DFT results

a-InGaZnO₄ (cooling rate 270 K/ps), O atom (bonded to 1 In and 2 Ga; 3.89 Å from the defect) at interstitial H (charge +1; as a hydroxyl; nearest metals Ga at 2.4 Å, Zn at 2.6 Å, Ga at 2.6 Å, In at 2.7 Å and In at 2.7 Å) | LAK on r2SCAN geometries (remark: such values missed their lab check; a learned potential made the glass) | ¹⁷O QCC (C_Q) 4.87 MHz